{"formula": "In2ScAl2N5", "sg": "R3m", "xc": "r2SCAN meta-GGA", "lowest optical phonon at the zone centre (negative if imaginary) [cm⁻¹]": 58.25, "mean electronic relative permittivity": 5.760, "long-wavelength refractive index (mean over directions)": 2.400}